Calculated properties

When Ag2La4MgZn (space group R-3m, #166) is calculated with r2SCAN, the cell parameter a is 5.439 angstrom, the c lattice constant is 26.53 angstrom, the calculated density is 6.310 g/cm³, the average nearest-neighbor distance is 3.205 angstrom, the distance from magnesium to the closest atom in its first coordination shell is 3.404 angstrom and the distance from Mg to its farthest first-shell neighbor is 3.674 angstrom.
We ran PBEsol on Y2Pt5Si2 (space group P4/mmm) and found that its cell parameter a is 4.115 angstrom, its c lattice constant is 8.927 angstrom, its calculated density is 13.29 g/cm³ and its average nearest-neighbor distance is 2.576 angstrom.